Computed values

Calculations on the surface reaction Si₂_ads → 2 Si_ads at the Al/Ni-terminated (110) surface of NiAl with RPBE//rev-vdW-DF2 (remark: not checked against measurements) yield a reaction energy E_rxn, non-interacting separate adsorbates of 0.34 eV.
Calculations on Fe on the In site (FeIn) in bixbyite In₂O₃ (in its lowest form at each charge) with DD-r2SCAN (remark: the supercell may bias an open shell's anisotropy; not checked against measurements) yield an algebraically smallest eigenvalue of P_ij, the elastic dipole tensor, in the 0 charge state (positive if the crystal expands) of -8.2 eV, a second-largest principal component of the elastic dipole tensor for charge state 0 (positive if the defect expands the lattice) of -7.8 eV and a highest principal component of the elastic dipole tensor, P_max (charge state 0, positive for expansion of the host) of -6.9 eV.